{"formula": "pristine surface of amorphous InGaZnO₄", "case": "C atom (bonded to H, C and 2 Co) of intact adsorbed dicobalt hexacarbonyl tert-butylacetylene, coverage 0.86 per nm²", "xc": "PBEsol ΔSCF on r²SCAN+rVV10 geometries", "remark": "its lab check passed, but had no case like this; one small patch, and a learned potential made the glass", "C 1s XPS binding energy referred to the vacuum level of the surface before adsorption and calibrated to a single measured peak [eV]": 290.07}
{"formula": "Ga DB (As_2O back-bonded) near Al₂O₃/In₀.₅Ga₀.₅As(001) with cation termination", "case": "0.5 Å into the In0.5Ga0.5As from interface 1, the upper cation-terminated (001) face of In0.5Ga0.5As against Al2O3, total charge 0, reaction: Ga• + H2O → Ga-OH + H", "xc": "r²SCAN", "remark": "one path at one site in one model; the released atom ends up bonded, not free; not checked against measurements", "relative energy of the transition state (zero: separated neutral dangling bond and H₂O gas molecule) [eV]": 0.42}
{"formula": "clean CoSi₂(111) surface with Si–Co–Si trilayer termination", "case": "C atom (bonded to O and S, and to Co of the surface) of intact adsorbed COS, coverage 0.91 per nm²", "xc": "PBEsol ΔSCF on r²SCAN+rVV10 geometries", "remark": "not checked against measurements; at best metastable, as a reacted form is lower", "C 1s BE shift (adsorbate-free surface WF added, ref. C bound to O and S in COS gas) [eV]": -4.37}
{"formula": "CH3C(CH2)(CH3)N adsorbed on Si-terminated Mo5Si3(110)", "xc": "optB88-vdW//rev-vdW-DF2", "remark": "the same calculation in rev-vdW-DF2 missed its lab check", "formation energy relative to CH₄(g), NH₃(g) and H₂(g) [eV]": 1.94}
{"formula": "TaN", "sg": "P6̄m2", "case": "N lattice sites left vacant at random, 11.8 per 100 lattice sites, or 24% of the N sites", "xc": "GGA-PBEsol", "root-mean-square displacement of atoms from their ideal lattice positions [angstrom]": 0.09, "largest principal strain against the perfect crystal at equal volume (in any cell, uncertain by up to 2 points) [%]": 1.1}
{"formula": "zinc-blende AlAs", "sg": "F4̄3m", "case": "Ru-for-Al substitution, charge +1, no free-carrier scattering, 1e20 defects/cm³", "xc": "r²SCAN + T-matrix and Boltzmann transport", "remark": "this method missed its lab check on dopants that give free carriers; the defect's scattering is probably a little low", "lattice thermal conductivity at 300 K with defect scattering from force-constant changes only [W/m·K]": 75.3}
{"formula": "gas-phase reaction Ga(NHtBu)3 → Ga(NH2)(NHtBu)2 + Me2C=CH2", "xc": "PBE0-D3(BJ)", "magnitude of the imaginary frequency at the transition state [cm⁻¹]": 1152, "r‡(C···H), breaking [angstrom]": 1.681, "r‡(N···C), breaking [angstrom]": 1.562, "TS N-H bond distance (bond being made) [angstrom]": 1.149}
{"formula": "isolated system of one neutral iron atom and one neutral arsenic atom", "case": "lowest electronic state found, head-on collision, by centre-of-mass energy", "xc": "scalar-relativistic ωB97M-V", "remark": "not checked against measurements", "apsis of the collision at 1 eV [angstrom]": 1.762, "apsis of the collision at 3 eV [angstrom]": 1.654, "apsis of the collision at 10 eV [angstrom]": 1.466, "apsis of the collision at 30 eV [angstrom]": 1.254, "apsis of the collision at 100 eV [angstrom]": 1.002, "apsis of the collision at 300 eV [angstrom]": 0.781}
{"formula": "gas-phase dissociative electron attachment e⁻ + InMe2(OSiH3) → InMe2 + SiH3O⁻", "xc": "B2GP-PLYP-D3(BJ)//ωB97X-D3(BJ)", "remark": "not checked against measurements", "thermochemical onset at 0 K [eV]": 1.17}
{"formula": "fragmentation of adsorbed SiH₂CH₂CHCH₂ into CH₂CHCH₂ and SiH₂ adspecies on Si-terminated NiSi₂(111)", "xc": "rev-vdW-DF2", "remark": "this method missed its lab check; no saddle, as the path falls straight to the products", "barrier along the proposed path, relative to the adsorbed reactant [eV]": 0.96}
{"formula": "amorphous organosilicate dielectric (SiCOH) averaging 0.67 methyl groups per silicon atom (simulated as Si₂₇C₁₈O₄₅H₅₄)", "case": "reaction Si-CH3 + HF → Si-F + CH4 of one molecule with one Si-CH3 bond, at one 1.84 Å bond picked for a low product, with the attacked Si bonded to 3 O and 1 C, and the leaving C to 3 H and 1 Si at angles of 107°, 112° and 113° to the bond", "xc": "r²SCAN+rVV10", "remark": "barely checked against measurements; the glass is a bond-switching model; probably about 0.2 eV too low, to judge by coupled cluster on molecules", "ETS (vs. free gas + empty glass) [eV]": 1.37, "ETS − E(lowest state of the molecule beside the bond) [eV]": 1.66}
{"formula": "a-InGaZnO (In:Ga:Zn = 1:2:1)", "case": "36 Ga atoms, defect-free, quenched sample 1", "xc": "r²SCAN with semicore states", "remark": "such values missed their lab check; a learned potential made the glass", "avg. ⁷¹Ga QCC magnitude (C_Q, all sites) [MHz]": 18.6, "average absolute nuclear quadrupole coupling constant (C_Q) of ⁷¹Ga for the 18 sites with 4-fold oxygen coordination [MHz]": 20.6, "average absolute nuclear quadrupole coupling constant (C_Q) of ⁷¹Ga for the 17 sites with 5-fold oxygen coordination [MHz]": 16.3}
{"formula": "the gas-phase dissociative ionization e⁻ + SiEt2Cl → SiEtCl⁺ + C2H5 + 2 e⁻", "xc": "ωB97M-V//ωB97X-D3(BJ)", "remark": "not checked against measurements", "thermochemical onset at 0 K [eV]": 10.48}
{"formula": "gaseous P2H4", "case": "name: diphosphane", "xc": "B2GP-PLYP-D3(BJ)//ωB97X-D3(BJ)", "remark": "not checked against measurements", "first adiabatic ionization energy [eV]": 8.66}
{"formula": "bare W(110)", "case": "HfCl4 adsorbed on a full inhibitor layer of butanethiol (bound by BuSH → C4H9* + S* + ½ H2; 2.7 per nm²), less one molecule per cell,, 1.48 nm² cell", "xc": "r²SCAN+rVV10", "minimum Hf(molecule)–W(surface) distance [angstrom]": 2.87, "minimum Cl(molecule)–W(surface) distance [angstrom]": 2.55, "Δz of the precursor's Hf from the undisturbed layer's top heavy atom, positive above it [angstrom]": -1.8, "net molecular charge in the adsorbed state (Bader partitioning) [e]": -0.57}
{"formula": "Si on Ru's site in a stack of amorphous HfO2 between Ru(0001) electrodes", "case": "in the electrode's outer plane at interface 1, at a site bonded to 1 Hf + 9 Ru, 10.5×10¹³ per cm²", "xc": "LAK", "remark": "one site in one model; only its sign was checked against measurements", "ΔΦB,n (> 0 when the effective work function increases) [eV]": -0.06}